Calculated properties

Task: estimate the mTASK result for MnMgBr<sub>6</sub> [P312].
Answer: largest local spin magnetic moment μ<sub>spin</sub> 3.715 μB

Q: What does PBEsol+SOC give for MnMgSe<sub>2</sub> [P-4m2] (under biaxial strain of +1% in the (001) plane)?
A: The largest local spin magnetic moment μ<sub>spin</sub> is 4.279 μB and the magnitude of the largest atomic orbital magnetic moment is 0.012 μB.